4H-SiC (space group P63mc), Al on Si's site next to Mg on Si's site, 4H polytype, charge -1, spin 1, on the hexagonal site of Si and the quasi-cubic site of Si, about Cs symmetry, nucleus: Si with 4 C at 1.82 to 1.90 Å, 1.82 Å from the atom with the most spin, mean of 2 alike by PBEsol on HSE06 geometries => N↑ − N↓ in the atom's Voronoi cell 0.011 electrons
baddeleyite-type HfO2, native O interstitial paired with Ti substituting for Hf, charge +1, spin 1/2, about C1 symmetry, nucleus: Ti with 7 O at 1.88 to 2.28 Å, part of the defect, 2.96 Å from the atom with the most spin by PBEsol on HSE06 geometries => N↑ − N↓ in the atom's Voronoi cell -0.005 electrons